La6RhO12 (space group R-3) by r²SCAN => J_s 0.12 T
NbFeCo (space group Imma) by r²SCAN => J_s 1.26 T, Fermi-level spin polarization 8 %
CePu2Br6 (space group No. 12) by r2SCAN+rVV10 => J_s 0.56 T, Fermi-level spin polarization 100 %
La3NiGe2 (space group No. 62) by r²SCAN => J_s 0.067 T, Fermi-level spin polarization 51 %
ZrTiCo2 (space group Fm-3m) by r²SCAN => J_s 0.36 T, Fermi-level spin polarization 54 %
Ti4MnBi2 (space group I4/mcm) by r²SCAN => J_s 0.081 T, Fermi-level spin polarization 78 %
Sr2MnV2O8(OH) (space group No. 4) by r2SCAN+U => J_s 0.25 T
Ti3Mn (space group No. 63) by r²SCAN => J_s 0.21 T, Fermi-level spin polarization 68 %
Tl2CeBiSe4 (space group No. 10) by r2SCAN+rVV10 => J_s 0.048 T
K6TcAs4 (space group No. 186) by r2SCAN+rVV10 => J_s 0.032 T, Fermi-level spin polarization 100 %
CeMgInCl6 (space group No. 163) by r2SCAN+U => J_s 0.041 T
KNiFe2Br8 (space group No. 1) by r2SCAN+U+rVV10 => J_s 0.23 T
Mn2Pt9Au (space group No. 123) by r²SCAN => J_s 0.61 T, Fermi-level spin polarization 2 %
Co8Pt3 (space group No. 12) by r²SCAN => J_s 1.42 T, Fermi-level spin polarization -71 %
Mn4Co3Ru (space group Pmmm) by r²SCAN => J_s 1.86 T, Fermi-level spin polarization 79 %
LaV2Si2C (space group No. 123) by r²SCAN => J_s 0.21 T, Fermi-level spin polarization 0.0 %